{"compound": "MnFe3Co2 (010) surface", "space_group": "No. 65", "system": "11.9 Å film", "method": "vdW-DF-cx", "remark": "doubtful: it includes the strain energy of another functional's geometry", "specific surface energy [J m⁻²]": 3.2}
{"compound": "Y5PtAu4 (101) surface", "space_group": "No. 123", "system": "13.9 Å film", "method": "HSE12s", "remark": "doubtful: it includes the strain energy of another functional's geometry", "specific surface energy [J m⁻²]": 1.3}
{"compound": "Hf3C2 (11-20) surface", "space_group": "No. 166", "system": "8.2 Å film", "method": "DFT (PBEsol)", "specific surface energy [J m⁻²]": 3.0}
{"compound": "HfZr3N4", "space_group": "P4/mmm", "system": "(110) surface, 11.4 Å film", "method": "PET-OMAD-S (machine-learned potential)", "specific surface energy [J m⁻²]": 1.4}
{"compound": "SmCoGe (100) surface", "space_group": "No. 62", "system": "3.6 Å film", "method": "DFT (PBEsol)", "remark": "doubtful", "specific surface energy [J m⁻²]": 1.1}
{"compound": "Y6In3O2", "space_group": "I4/mmm", "system": "(101) surface, 13.7 Å film", "method": "HSE06 hybrid DFT", "remark": "doubtful: it includes the strain energy of another functional's geometry", "specific surface energy [J m⁻²]": 1.0}
{"compound": "Ta2Nb2C3 (10-11) surface", "space_group": "No. 166", "system": "10.7 Å film", "method": "PET-OMAD-S (machine-learned potential)", "remark": "doubtful: the cells may differ in a second way, such as a distortion that only some of them made, so their differences needn't come from the stated change", "specific surface energy [J m⁻²]": 3.1}
{"compound": "TiCoAl (110) surface", "space_group": "No. 63", "system": "10.9 Å film", "method": "r2SCAN meta-GGA", "specific surface energy [J m⁻²]": 2.4}
{"compound": "HgZnSSe (11-20) surface", "space_group": "No. 160", "system": "8.1 Å film", "method": "r2SCAN meta-GGA", "specific surface energy [J m⁻²]": 0.2}
{"compound": "ZnVO3 (001) surface", "space_group": "No. 2", "system": "15.0 Å film", "method": "DFT (PBEsol)", "specific surface energy [J m⁻²]": 0.5}
{"compound": "NiAuIn2", "space_group": "P-3m1", "system": "(11-20) surface, 8.3 Å film", "method": "r2SCAN meta-GGA", "specific surface energy [J m⁻²]": 0.9}
{"compound": "InSn3Se4 (110) surface", "space_group": "No. 123", "system": "11.8 Å film", "method": "PET-OMat-S (machine-learned potential)", "specific surface energy [J m⁻²]": 0.1}
{"compound": "Fe3Co3Pt2Ni2 (110) surface", "space_group": "No. 99", "system": "5.9 Å film", "method": "SevenNet-l3i5 (machine-learned potential)", "specific surface energy [J m⁻²]": 2.7}
{"compound": "TiNbCN (110) surface", "space_group": "No. 109", "system": "4.6 Å film", "method": "SevenNet-0 (machine-learned potential)", "specific surface energy [J m⁻²]": 2.6}
{"compound": "EuPtGe", "space_group": "P213", "system": "(001) surface, 9.7 Å film", "method": "r2SCAN meta-GGA", "specific surface energy [J m⁻²]": 1.2}
{"compound": "TaPd3 (100) surface", "space_group": "No. 59", "system": "6.8 Å film", "method": "DFT (PBEsol)", "specific surface energy [J m⁻²]": 2.0}